Simulation summary

Mg incorporated on the In sublattice paired with Ge incorporated on the In sublattice (Mg_In–Ge_In) in bixbyite indium oxide (charge +1, spin 1/2, on the In site with 6 O at a mean 2.18 Å and the In site with 6 O at a mean 2.19 Å, about C1 symmetry, nucleus: In with 5 O at 2.09 to 2.19 Å, 2.6 Å from the atom with the most spin) was studied in r2SCAN on HSE06 geometries (remark: a lower, rearranged state exists; the isotropic part lacks core polarization), where its Fermi contact hyperfine parameter a of ¹¹⁵In equals -182 MHz and its axial component of the ¹¹⁵In hyperfine tensor, (A∥ − a_iso)/2 equals 1.01 MHz.
Within r2SCAN on HSE06 geometries, the P vacancy paired with N incorporated on the P sublattice (V_P–N_P) in zinc blende indium phosphide in F-43m, cubic (charge 0, spin 1/2, about C1 symmetry, nucleus: In with 3 P at 2.58 to 2.66 Å and 1 In at 3.24 Å, 4.24 Å from the atom with the most spin) (remark: this charge is never the stable one; the isotropic part lacks core polarization; in a test radical the isotropic part was over 25% off the all-electron value) is found to have a Fermi contact hyperfine parameter a of ¹¹⁵In of 858 MHz and an axial component of the ¹¹⁵In hyperfine tensor, (A∥ − a_iso)/2 of 22.9 MHz.
Sn on In's site next to a vacancy of In in InGaZnO4 in P2/m (Ga and Zn ordered in rows, charge -1, spin 1/2, on the In site with 6 O at a mean 2.19 Å and the In site with 6 O at a mean 2.19 Å, about C1 symmetry, nucleus: In with 6 O at 2.11 to 2.27 Å, 3.98 Å from the atom with the most spin) was studied in hybrid DFT (HSE06) (remark: the isotropic part lacks core polarization), where its Fermi contact hyperfine parameter a of ¹¹⁵In equals -3.20 MHz and its axial component of the ¹¹⁵In hyperfine tensor, (A∥ − a_iso)/2 equals 0.25 MHz.